Calculated properties

Sr3SnSe4 in Cmc21 by a fit to the RPA's screening (on r²SCAN's bands) => inverse range of the screening 1.17 Å⁻¹
olivine-type Mg2SiS4 by a fit to the RPA's screening (on r²SCAN's bands) => inverse range of the screening 1.26 Å⁻¹
BaPoTeO6 in P-6c2 by a fit to the RPA's screening (on r²SCAN's bands) => inverse range of the screening 1.30 Å⁻¹
matlockite (lead chlorofluoride) in P4/nmm by a fit to the RPA's screening (on r²SCAN's bands) => inverse range of the screening 1.29 Å⁻¹
cotunnite-type PbBr2 in Pnma by a fit to the RPA's screening (on r²SCAN's bands) => inverse range of the screening 1.19 Å⁻¹
Cs2MgH4 in I4/mmm by a fit to the RPA's screening (on r²SCAN's bands) => inverse range of the screening 1.19 Å⁻¹
orthorhombic magnesium tin nitride by a fit to the RPA's screening (on r²SCAN's bands) => inverse range of the screening 1.31 Å⁻¹
BeGa2S4 in I-42m by a fit to the RPA's screening (on r²SCAN's bands) => inverse range of the screening 1.28 Å⁻¹